First-principles data

bare Si(100), with buckled dimers (p(2×2)), band of the antisymmetric C-H stretch of CH3 bonded to N (the lower in wavenumber of 2 such; one mode per cell) at the reacting site after the step Hf(NEtMe)4 → Hf(NEtMe)3* + NEtMe*, 1.2 nm² cell
functional: PBEsol
remark: not checked against measurements; the product may have lower forms
infrared intensity I⊥ (per cell, field perpendicular to the surface plane): 4.3 km/mol

low-cristobalite SiO2(101) (single-silanol coverage: 4.9 nm⁻²), band of the antisymmetric Si-O stretch of O bonded to two Si (one mode per cell) at the reacting site after the step O-H* + SiPh(OMe)3 → O-SiPh(OMe)2* + MeOH, A_cell = 1.6 nm²
functional: PBEsol
remark: not checked against measurements; the product may have lower forms; rough, from few k-points
integrated IR absorption intensity per cell, summed over both in-plane polarisations: 17 km/mol

(0001) face of beta-Si3N4 carrying 6.0 NH2 sites and 6.0 NH sites per nm², band of the scissor of SiH2 bonded to I and N (one mode per cell) at the reacting site after the step N-H* + SiH2I2 → N-SiH2I* + HI, A_cell = 1.5 nm²
functional: PBEsol
remark: not checked against measurements; the product may have lower forms
infrared intensity I⊥ (per cell, field perpendicular to the surface plane): 4.3 km/mol

Ge(100)-(2×1):H with one H bonded to each Ge of every dimer, band of the C-H stretch of CH2 bonded to C and N (mixed with the symmetric C-H stretch of CH3 bonded to N; antisymmetric C-H stretch of CH2 bonded to C and N; the lower in wavenumber of 2 such; one mode per cell) at the reacting site after the step Ge-H* + Hf(NEtMe)4 → Ge-Hf(NEtMe)3* + HNEtMe, A_cell = 1.3 nm²
functional: rev-vdW-DF2
remark: not checked against measurements; the product may have lower forms
infrared intensity I⊥ (per cell, field perpendicular to the surface plane): 1.0 km/mol